Calculations on interstitial F near the interface of amorphous Al2O3 on amorphous InGaZn4O7 (0.3 Å into the amorphous Al2O3 from interface 1, bonded to 2 Al at charge +3, bonded to 1 Al + 1 Zn at charge -1) with TASK (remark: one site in one model; shallow levels aren't counted; a charge that is stable in HSE06 wasn't tried in r2SCAN) yield a q for E_VBM ≤ E_F ≤ E_CBM in a-InGaZn₄O₇ of -1 e.
With HSE06, we obtain for hafnium substituting for zinc near the interface of amorphous HfO₂ on amorphous InGaZn₄O₇ (a-HfO₂ side, 0.2 Å from interface 1, site with 4 O nearest neighbors) (remark: one site in one model; shallow levels aren't counted) a q for E_VBM ≤ E_F ≤ E_CBM in a-InGaZn₄O₇ of 2 e.